DFT-PBEsol predicts that the asymmetric 27.8° grain boundary (2 -8 7)/(-10 4 1) (Σ13) in L12 Al3Li (remark: not checked against measurements; sensitive to the k-points) has a GB energy of 0.55 J m-2.